DFT results

Formula, Symmetry, Case, Method, Remark, Result, lab value
Rb₂SnTe₄, Pnma, (100) facet, DFT-r2SCAN, -, surface energy per unit area 0.18 J m-2, -
FeNi₆Cu, Fm3̄m, -, DFT-r2SCAN, -, E_form -0.03 eV/atom, -
GaSiSb, P4₁2₁2, (110) facet, DFT-r2SCAN, may be polar, surface energy per unit area 0.83 J m-2, -
ZnO, F-43m, -, DFT-HSE06, -, calculated E_gap 2.40 eV, band gap 3.27 eV (zinc blende)
half-Heusler ZrNiGe, F4̄3m, "(211) facet, spin-restricted", DFT-r2SCAN, may be polar, surface energy per unit area 2.35 J m-2, -
AcZnAsO, R-3m, -, Boltzmann equation in the hybrid HSE06, -, "HSE06 BTE fraction of phonon thermal conductivity arising from intermode tunneling at 300 K 2.00 %; lattice thermal conductivity anisotropy κ_max/κ_min at 300 K (HSE06) 2.2; κL along the lowest-κL direction (HSE06, 300 K) 3.51 W/mK; average frequency-normalised phonon broadening at 300 K at the HSE06 level 1.6 %; HSE06-BTE ⟨κl⟩ at 300 K 6.32 W/mK", -
CuBeSi₃, R3m, -, DFT-r2SCAN, -, total magnetic moment per atom 0.00 μ_B/atom, -
TiTaS4, P2/m, start: PBEsol, G₀W₀@PBEsol, -, "τe at 2 eV (G₀W₀, PBEsol starting point) 2.0 fs; electron inelastic mean free path at 2 eV (G0W0 on top of PBEsol) 0.3 nm; G0W0/PBEsol hot-hole lifetime at 2 eV 6.3 fs; hole inelastic mean free path at 2 eV (G0W0 on top of PBEsol) 2.9 nm; electron inelastic mean free path at 5 eV (G0W0 on top of PBEsol) 0.7 nm", -
BiAlTe, Pnma, (001) facet, r2SCAN+rVV10, -, ionization energy 5.43 eV, -
Li3Mg2In3, P-4m2, (101) surface, DFT-r2SCAN, -, surface energy per unit area 0.57 J m-2, -
In₂TeSe₄, I4/m, -, G0W0 with spin-orbit coupling, -, calculated E_gap 2.26 eV, -
VMo7, P4/mmm, -, DFT-r2SCAN, -, V/N 15.3 Å3/atom, -